{"formula": "HfCuAg₃Zn", "sg": "R3m", "xc": "N12", "density of states within about 0.2 eV of the Fermi level [states/eV per atom]": 0.300}
{"formula": "La₆N₂O₂Se₃S", "sg": "Cm", "xc": "DFT-PBEsol", "mean electronic relative permittivity": 6.806, "long-wavelength refractive index (mean over directions)": 2.609}
{"formula": "Zn₃AsCl₂I", "sg": "Pm", "xc": "MACE-MPA-0+D3(BJ) (machine-learned potential)", "volume [Å³/atom]": 26.9}
{"formula": "MgLu₂HfO₆", "sg": "R3", "xc": "DFT (r2SCAN)", "volume [Å³/atom]": 12.4}
{"formula": "CsKSb2O4", "sg": "C2", "xc": "OFR2", "remark": "doubtful: it relaxed to a cell whose proportions differ from the given one's by over 8%", "hole mass (harmonic mean over directions) [m_e]": 2.546}
{"formula": "PtCu₃", "sg": "Pm-3m", "case": "under biaxial strain of +1.2% in the (001) plane", "xc": "DFT (r2SCAN)", "remark": "doubtful", "mean Fermi velocity [10⁵ m/s]": 6.063}
{"formula": "SnCd₂Zn₃Te₆", "sg": "P3m1", "xc": "hybrid DFT (HSE06)", "density [g/cm³]": 5.388, "mean distance to the nearest neighbour [Å]": 2.761, "lattice constant a [Å]": 4.469, "lattice constant c [Å]": 23.26, "mean distance from the Sn site to its 4 nearest neighbours [Å]": 3.108}
{"formula": "YCuSe₂", "sg": "P2/m", "xc": "hybrid DFT (HSE06)", "computed smallest direct gap [eV]": 2.008}
{"formula": "Ag₄SnSb", "sg": "P4mm", "xc": "vdW-DF", "density of states within about 0.2 eV of the Fermi level [states/eV per atom]": 0.344}
{"formula": "BaCa₃Zn₄Ge₄", "sg": "C2/m", "case": "ε = -2.4% along [001], all other strain components zero", "xc": "DFT-PBEsol", "lowest optical phonon at the zone centre (negative if imaginary) [cm⁻¹]": 50.83}
{"formula": "FeNiP", "sg": "P-62m", "xc": "PBEsol+DMFT", "largest lasting moment of a d shell in the paramagnet [μB]": 1.163, "largest instantaneous moment of a d shell [μB]": 2.028, "mass enhancement of the quasiparticles": 2.755}
{"formula": "In₂GaTeSe₂", "sg": "P3m1", "case": "uniaxial strain ∥ [11-20]: -0.8%", "xc": "r2SCAN+D3(BJ)", "computed smallest direct gap [eV]": 0.433}